DFT results

Task: estimate the r2SCAN on HSE06 geometries result for a substitutional Y impurity at the La site complexed with an O vacancy in A-La2O3 (charge +1, spin 1/2, on the O site with 6 La at a mean 2.73 Å, about Cs symmetry, nucleus: La with 6 O at 2.30 to 2.72 Å, with the most spin, mean of 2 alike) (remark: the isotropic part lacks core polarization).
Answer: isotropic part of the ¹³⁹La hyperfine tensor 145 MHz and anisotropic HF constant b of ¹³⁹La (defined by A∥ = a + 2b) 23.1 MHz